1. InGaZnO4 [P2/m], Ir on Ga's site, Ga and Zn ordered in rows, charge 0, spin 1, about Cs symmetry, nucleus: In with 6 O at 2.16 to 2.25 Å, 3.72 Å from the atom with the most spin: DD-PBE0 on HSE06 geometries (remark: the isotropic part lacks core polarization) A_iso(¹¹⁵In) 2.98 MHz, anisotropic ¹¹⁵In hyperfine interaction constant b (A∥ = a + 2b) 0.43 MHz
2. bixbyite In2O3 [Ia-3], Al on In's site next to Zn on In's site, charge 0, spin 1/2, on the In site with 6 O at a mean 2.18 Å and the In site with 6 O at a mean 2.19 Å, about C1 symmetry, nucleus: In with 6 O at 2.13 to 2.35 Å, 2.35 Å from the atom with the most spin: PBEsol on HSE06 geometries (remark: a lower, rearranged state exists; the isotropic part lacks core polarization) A_iso(¹¹⁵In) -45.6 MHz, anisotropic ¹¹⁵In hyperfine interaction constant b (A∥ = a + 2b) -1.92 MHz
3. InP, point defect In_P, charge 0, spin 1, about C3v symmetry, nucleus: In with 4 P at 2.54 to 2.56 Å, 6.56 Å from the atom with the most spin, mean of 3 alike: PBEsol on HSE06 geometries (remark: the isotropic part lacks core polarization) A_iso(¹¹⁵In) 18.6 MHz, anisotropic ¹¹⁵In hyperfine interaction constant b (A∥ = a + 2b) 2.21 MHz